Calculated properties

HSE06 run on EuUBr6 (C2/c) finished: calculated bandgap energy = 1.19 eV
HSE06 run on As3P (Pmm2) finished: calculated bandgap energy = 0.00 eV